Bi₃SSb₃Se₃Te₅, two-dimensional structure by HSE06 (remark: doubtful: it includes the strain energy of another functional's geometry) → ΔE_mix vs. isostructural 2D BiSbSeTe₂ and 2D BiSbSeS₂ -3.409 meV per atom